Computed values

H12CrN4Cl2I (space group C2/m), neutral Cl vacancy, 40-atom cell, from the pure elements; DFT-LDA (remark: doubtful: it includes the strain energy of another functional's geometry); defect formation enthalpy ΔH_f 3.42 eV
tetragonal Ba2BiO6Ta (space group I4/m), point defect V_{O}[0] (5-fold site), 30-atom host supercell, chemical potentials taken from the elemental phases; DFT (PBE); defect formation enthalpy ΔH_f 4.62 eV
rhombohedral Co17Th2 (space group R-3m), point defect V_{Co}[0] (site 4 of 4), supercell of 38 atoms, under cobalt-rich conditions; DFT (PBEsol); defect formation enthalpy ΔH_f 1.64 eV
trigonal Mg2Pb3S6Sn (space group P3m1), point defect V_{Mg}[0] (site 1 of 2), 36-atom host supercell, chemical potentials taken from the elemental phases; TPSS (remark: doubtful: it includes the strain energy of another functional's geometry); defect formation enthalpy ΔH_f 3.12 eV
Bi2Sb2STe5 (space group P1), neutral Te vacancy (site 5 of 5), 30-atom cell, from the pure elements; PET-OMAD-S (machine-learned potential); defect formation enthalpy ΔH_f 1.16 eV
rhombohedral ordered MgGe0.5Si0.5O3 (space group R3), point defect V_{Ge}[0], 40-atom host supercell, chemical potentials taken from the elemental phases; optB88-vdW (remark: doubtful: it includes the strain energy of another functional's geometry); defect formation enthalpy ΔH_f 10.16 eV
orthorhombic SiYb (space group Cmcm), point defect V_{Yb}[0], supercell of 32 atoms, under silicon-rich conditions; DFT (r2SCAN); defect formation enthalpy ΔH_f 1.17 eV
TaNbO5 (space group Pm), neutral O vacancy (next to 2 Nb and 1 Ta), 28-atom cell, from the pure elements; SCAN (remark: doubtful: it includes the strain energy of another functional's geometry); defect formation enthalpy ΔH_f 5.84 eV
trigonal CNb2 (space group P-3m1), point defect V_{C}[0], -1% biaxial (0001) strain, 27-atom supercell, Nb-rich conditions; DFT (PBEsol); defect formation enthalpy ΔH_f 1.26 eV
cubic AgF3Rb (space group Pm-3m), point defect V_{Rb}[0], 35-atom host supercell, chemical potentials taken from the elemental phases; PET-MAD-S 1.6 (machine-learned potential); defect formation enthalpy ΔH_f 5.11 eV
B2 CoFe (space group Pm-3m), point defect Co_{Fe}[0], supercell of 32 atoms, under cobalt-rich conditions; PET-OMat-S (machine-learned potential); defect formation enthalpy ΔH_f 0.17 eV
trigonal Mo7N8Ti (space group P3m1), point defect V_{Mo}[0] (site 1 of 3), 32-atom host supercell, chemical potentials taken from the elemental phases; DFT (PBE); defect formation enthalpy ΔH_f 1.17 eV
trigonal ordered Ga0.5In0.5Sb (space group P3m1), point defect Sb_{In}[0], 36-atom host supercell, chemical potentials taken from the elemental phases; PBE+D3(BJ) (remark: doubtful: it includes the strain energy of another functional's geometry); defect formation enthalpy ΔH_f 1.26 eV
rhombohedral In2N5Sc2Y (space group R3m), point defect V_{N}[0] (next to 3 In and 3 Sc), 30-atom host supercell, chemical potentials taken from the elemental phases; vdW-DF-cx (remark: doubtful: it includes the strain energy of another functional's geometry); defect formation enthalpy ΔH_f 2.66 eV
Al2Cu (space group P-3m1), neutral Cu vacancy, 27-atom cell, Cu-rich; PET-OMAD-S (machine-learned potential); defect formation enthalpy ΔH_f 0.68 eV
SnGeSi (space group P3m1), neutral O interstitial, 24-atom cell, from the pure elements; r2SCAN+D3(BJ); defect formation enthalpy ΔH_f -2.11 eV
hexagonal Ge2La2PtZn (space group P-6m2), point defect V_{Ge}[0] (next to 3 Pt), 24-atom host supercell, chemical potentials taken from the elemental phases; PET-OMAD-S (machine-learned potential); defect formation enthalpy ΔH_f 2.07 eV
Ge3Si13 (space group Cm), neutral H interstitial, 32-atom cell, Si-rich; DFT (PBE); defect formation enthalpy ΔH_f 1.51 eV
trigonal Ge3Si2Sn (space group P3m1), point defect Sn_{Si}[0] (site 2 of 2), 24-atom host supercell, chemical potentials taken from the elemental phases; MACE-MPA-0 (machine-learned potential); defect formation enthalpy ΔH_f 0.12 eV
trigonal MoNbSe3Te (space group P3m1), point defect V_{Se}[0] (site 2 of 3), +0.8% biaxial strain in the (0001) plane of the ordered structure, 24-atom supercell, referenced to the pure elements; rev-vdW-DF2; defect formation enthalpy ΔH_f 2.55 eV
willemite-II Si3N4 (space group I-43d), neutral H interstitial, 28-atom cell, N-rich; MACE-MPA-0+D3(BJ) (machine-learned potential); defect formation enthalpy ΔH_f 0.22 eV
ZrMoTe4 (space group P21/m), neutral Zr vacancy, 24-atom cell, from the pure elements; r2SCAN+rVV10; defect formation enthalpy ΔH_f 4.66 eV
monoclinic AlN6Sc2Y3 (space group P2/m), point defect V_{N}[0] (next to 4 Sc and 2 Y), 24-atom host supercell, chemical potentials taken from the elemental phases; DFT-LDA (remark: doubtful: it includes the strain energy of another functional's geometry); defect formation enthalpy ΔH_f 3.80 eV
orthorhombic ordered Si0.5Ge0.5 (space group Cmc2_1), point defect Li_{i}[0], +2.4% biaxial (10-10) strain, 32-atom supercell, Ge-rich conditions; DFT (PBEsol); defect formation enthalpy ΔH_f -0.03 eV